Computed values

DFT-LDA run on Ge4 Hf4 Ni1 Pd1 Pt2 (space group Cm, no. 8) (remark: doubtful: it includes the strain energy of another functional's geometry) finished: energy of mixing from Hf2PtNiGe2 and Hf2PtPdGe2 in the R3m structure = 1.898 meV/atom